Simulation summary

At the r2SCAN, from the optical spectrum level, CuInMg (F-43m, no. 216) shows a ħω_p (Drude) of 8.10 eV.
According to r2SCAN, from the optical spectrum, In2PdSn2 (P4bm, no. 100) has a ħω_p (Drude) of 5.26 eV.
According to r2SCAN+rVV10, from the optical spectrum, TlGeH (P-3m1) has a ħω_p (Drude) of 4.12 eV.
At the r2SCAN, from the optical spectrum level, Ba2CuHg (Fm-3m, no. 225) shows a ħω_p (Drude) of 4.65 eV.
According to PBE, from the optical spectrum, Al2GaNi2 (P-3m1, no. 164) (wavelength: 633, thickness: 10) has a ħω_p (Drude) of 5.34 eV.
At the r2SCAN, from the optical spectrum level, IrMgRh6 (Fm-3m, no. 225) shows a ħω_p (Drude) of 7.48 eV.
According to r2SCAN, from the optical spectrum, Pt2SnY (P63/mmc, no. 194) has a ħω_p (Drude) of 4.79 eV.
At the PBEsol, from the optical spectrum level, Au4GaSbSn3 (R3m, no. 160) (wavelength: 633, thickness: 10) shows a ħω_p (Drude) of 6.00 eV.
According to r2SCAN, from the optical spectrum, NiPt2Sn3Zn3 (I-4m2, no. 119) has a ħω_p (Drude) of 7.00 eV.
According to PBEsol, from the optical spectrum, Ir5P2ScTi (P4/mmm, no. 123) (wavelength: 450, thickness: 10) has a ħω_p (Drude) of 3.52 eV.
At the r2SCAN, from the optical spectrum level, Ti2TaMo4 (R-3m) shows a ħω_p (Drude) of 5.21 eV.
According to r2SCAN, from the optical spectrum, Mg7PSr2 (P-3, no. 147) (wavelength: 633, thickness: 10) has a ħω_p (Drude) of 3.91 eV.